Computed values

gaseous Y(NiPr2)3 by PBE0-D3(BJ) → Y-N bond distance, center to ligand 2.187 angstrom, q(Y) of the central atom, IAO 1.20 e, q(Y) of the central atom from Bader analysis 2.11 e
gaseous Y(NH2)2⁻, singlet, anion of: diamidoyttrium by ωB97X-D3(BJ) → distance from the yttrium centre to a ligand nitrogen atom 2.166 angstrom, N–Y–N valence angle 117 deg